Simulation summary

Q: What does LDA give for perovskite SrTiO3 with 4 Ca for Sr in 8 formula units (one quasi-random cell, (001) film clamped to the lattice of SrRuO3, space group Pm) (remark: not checked against measurements; for one orientation of the dopants)?
A: The mean in-plane stress (positive if tensile) is 2.2 GPa and the imposed biaxial strain (positive if tensile) is 1.09 %.

Q: What does r2SCAN+rVV10 give for perovskite (SrTiO$_{3}$)_8 containing 4 substitutional Ca at Sr positions (one quasi-random cell, (001) film at -3% biaxial strain, space group P42mc) (remark: not checked against measurements; for one orientation of the dopants)?
A: The mean in-plane stress (positive if tensile) is -6.1 GPa.